DFT results

BiZnI [Cmcm], +1.6% strain along the [001] axis, no transverse cell relaxation / DFT (LDA) (remark: without LO-TO splitting) / highest zone-center phonon 198 cm⁻¹